Within PBEsol at r²SCAN's lattice, Y-site Al neighboring Y-site Al in C-type O₃Y₂ (C1 geometry, q = 0) (remark: the structure may be metastable in r2SCAN) is found to have an average distance to 4 neighbouring O atoms from the defect Al whose closest O is nearer of 1.868 Å and a mean Al–O distance over 2 neighbors of the defect Al with the longer nearest-O distance of 1.869 Å.
Within r2SCAN, La-site Al in hexagonal La₂O₃ (No. 164) (defect charge +1, near-Cs geometry, strictly C1) is found to have a mean separation of the defect's aluminum atom from 4 neighbouring oxygen atoms of 1.800 Å and a net spin magnetic moment of 1 μB.